[r²SCAN+rVV10] a free-standing (101) film of 6 cation layers cut from tetragonal (P42/nmc) Hf0.5Zr0.5O2, indexed on a 3.6 × 3.6 × 5.2 Å cell, Hf and Zr in alternate planes, bare, doped with 1 La for Hf and 1 interstitial H per 45 Å² cell, dopants in the outermost cation layer (remark: not checked against measurements): mean effective coordination number of La = 6.9, mean bond length of La = 2.461 Å, mean Bader charge of La = 2.19 e, shortest distance from La to H = 3.75 Å, mean change in the bond vectors far from the dopants = 0.01 Å
[r²SCAN+rVV10] a free-standing (101) film of 6 cation layers cut from tetragonal (P42/nmc) HfO2, indexed on a 3.6 × 3.6 × 5.2 Å cell, 1×2 cell, bare, doped with 2 La for Hf and 1 O vacancy per 89 Å² cell, dopants in the outermost cation layer (remark: not checked against measurements; the doped film is only metastable): mean effective coordination number of La = 6.85, mean bond length of La = 2.452 Å, mean Bader charge of La = 2.17 e, shortest distance from La to La = 7.13 Å, shortest distance from La to O vacancy = 4.14 Å, mean change in the bond vectors far from the dopants = 0.15 Å
[r²SCAN+rVV10] a free-standing (-111) film of 6 cation layers cut from monoclinic (P21/c) ZrO2, bare, doped with 1 La for Zr and 1 interstitial H per 44 Å² cell, dopants in the middle layers (remark: not checked against measurements): mean effective coordination number of La = 6.7, mean bond length of La = 2.370 Å, mean Bader charge of La = 2.14 e, shortest distance from La to H = 3.89 Å, mean change in the bond vectors far from the dopants = 0.04 Å